DFT results

PET-MAD-S 1.6 (machine-learned potential) gives Sr5N2Se2 (C2/m, no. 12) a shear modulus (Hill average) of 24.90 GPa, a Young's modulus (Hill average) of 63.43 GPa, a highest zone-centre vibration of the computed cell of 363.9 cm⁻¹, a Poisson's ratio (Hill average) of 0.273, a longitudinal speed of sound in a polycrystal of 4.284 km/s and a transverse speed of sound in a polycrystal of 2.393 km/s.

SevenNet-l3i5+D3(BJ) (machine-learned potential) predicts that ordered Y2NBr1.5Cl1.5 (Cm, no. 8) has a shear modulus (Hill average) of 16.79 GPa, a Young's modulus (Hill average) of 41.69 GPa, a highest zone-centre vibration of the computed cell of 574.4 cm⁻¹, an energy of mixing from Y2NCl3 and Y2NBr3 in the C2/m structure of 1.642 meV/atom, a Poisson's ratio (Hill average) of 0.242 and a longitudinal speed of sound in a polycrystal of 3.417 km/s.

PET-MAD-S 1.6 (machine-learned potential) gives TlZnCl3 (C2/m, no. 12) a shear modulus (Hill average) of 6.28 GPa, a Young's modulus (Hill average) of 16.51 GPa, a Poisson's ratio (Hill average) of 0.315, a longitudinal speed of sound in a polycrystal of 2.285 km/s, a transverse speed of sound in a polycrystal of 1.187 km/s and an elastic Debye temperature of 130.2 K.

SevenNet-0 (machine-learned potential) gives Hf2TiN2 (C2/m, no. 12) a shear modulus (Hill average) of 79.84 GPa, a Young's modulus (Hill average) of 211.4 GPa, a Poisson's ratio (Hill average) of 0.324, a longitudinal speed of sound in a polycrystal of 5.312 km/s, a transverse speed of sound in a polycrystal of 2.711 km/s and an elastic Debye temperature of 382.3 K.

PET-OMat-S (machine-learned potential) predicts that FeAu4 (I4/mmm) has a shear modulus (Hill average) of 19.66 GPa, a Young's modulus (Hill average) of 56.22 GPa, an elastic constant C11 of 162.1 GPa, an elastic constant C12 of 114.8 GPa, an elastic constant C13 of 125.7 GPa and an elastic constant C33 of 146.3 GPa.

MACE-MPA-0 (machine-learned potential) predicts that SbAsN2O2 (P1) has a shear modulus (Hill average) of 10.14 GPa, a Young's modulus (Hill average) of 25.32 GPa, an energy of mixing from SbNO and AsNO in the Cc structure of -3.127 meV/atom, a Poisson's ratio (Hill average) of 0.248, a longitudinal speed of sound in a polycrystal of 2.894 km/s and a transverse speed of sound in a polycrystal of 1.675 km/s.

PET-OMAD-S (machine-learned potential) predicts that Ba3Mg3Cu2Au (P-6, no. 174) has a shear modulus (Hill average) of 8.48 GPa, a Young's modulus (Hill average) of 23.21 GPa, a highest zone-centre vibration of the computed cell of 202.4 cm⁻¹, an energy of mixing from BaMgAu and BaMgCu in the P-62m structure of 4.256 meV/atom, a Poisson's ratio (Hill average) of 0.369 and a longitudinal speed of sound in a polycrystal of 2.744 km/s.

MACE-MPA-0 (machine-learned potential) gives Cs4RuO4 (C2/m, no. 12) a shear modulus (Hill average) of 9.48 GPa, a Young's modulus (Hill average) of 25.09 GPa, a Poisson's ratio (Hill average) of 0.323, a longitudinal speed of sound in a polycrystal of 2.692 km/s, a transverse speed of sound in a polycrystal of 1.376 km/s and an elastic Debye temperature of 155.6 K.

N12 gives Y2Sc3GaN6 (C2/m) a shear modulus (Hill average) of 124.6 GPa, a Young's modulus (Hill average) of 306.2 GPa and a Poisson's ratio (Hill average) of 0.229.

PET-OMat-S (machine-learned potential) predicts that BaMgAgGa (R3m, no. 160) has a shear modulus (Hill average) of 11.80 GPa, a Young's modulus (Hill average) of 31.73 GPa, an elastic constant C11 of 68.90 GPa, an elastic constant C12 of 30.03 GPa, an elastic constant C13 of 19.04 GPa and an elastic constant C33 of 43.19 GPa.

PET-MAD-S 1.6 (machine-learned potential) predicts that Sc2RhPd (Immm, no. 71) has a shear modulus (Hill average) of 43.42 GPa, a Young's modulus (Hill average) of 116.5 GPa, an elastic constant C11 of 181.7 GPa, an elastic constant C12 of 89.35 GPa, an elastic constant C13 of 96.05 GPa and an elastic constant C33 of 175.8 GPa.

PET-MAD-S 1.6 (machine-learned potential) gives Cd3Hg2S3Se2 (C2) a shear modulus (Hill average) of 13.97 GPa, a Young's modulus (Hill average) of 38.53 GPa, a Poisson's ratio (Hill average) of 0.379, a longitudinal speed of sound in a polycrystal of 3.427 km/s, a transverse speed of sound in a polycrystal of 1.514 km/s and an elastic Debye temperature of 169.5 K.

MEAM (force field) predicts that Cr2Co3Ni3 (Fmmm, no. 69) has a shear modulus (Hill average) of 77.62 GPa, a Young's modulus (Hill average) of 207.1 GPa, a highest zone-centre vibration of the computed cell of 266.9 cm⁻¹, an energy of mixing from CrNi3 and CrCo3 in the Pm-3m structure of -8.163 meV/atom, a Poisson's ratio (Hill average) of 0.334 and a longitudinal speed of sound in a polycrystal of 6.044 km/s.

SevenNet-0 (machine-learned potential) predicts that Li3Hg2In3Se8 (P-4, no. 81) has a shear modulus (Hill average) of 12.06 GPa, a Young's modulus (Hill average) of 32.01 GPa, an elastic constant C11 of 39.76 GPa, an elastic constant C12 of 24.11 GPa, an elastic constant C13 of 26.59 GPa and an elastic constant C33 of 45.11 GPa.

DFT (PBEsol) predicts that ordered InP0.5Sb0.5 (I-42d, no. 122) has a shear modulus (Hill average) of 25.52 GPa, a Young's modulus (Hill average) of 65.97 GPa, an elastic constant C11 of 75.91 GPa, an elastic constant C12 of 41.31 GPa, an elastic constant C13 of 41.97 GPa and an elastic constant C33 of 74.41 GPa.

MACE-MPA-0 (machine-learned potential) predicts that CaV2B6 (Immm, no. 71) has a shear modulus (Hill average) of 163.8 GPa, a Young's modulus (Hill average) of 392.1 GPa, a highest zone-centre vibration of the computed cell of 777.4 cm⁻¹, a Poisson's ratio (Hill average) of 0.197, a longitudinal speed of sound in a polycrystal of 10.52 km/s and a transverse speed of sound in a polycrystal of 6.463 km/s.